Computed values

formula	symmetry	functional	thermodynamic critical field at 0 K [mT]
intermetallic Ba$_2$Rh$_3$Cd	#166	derived from r2SCAN and from Eliashberg theory (on PBEsol's linear response)	6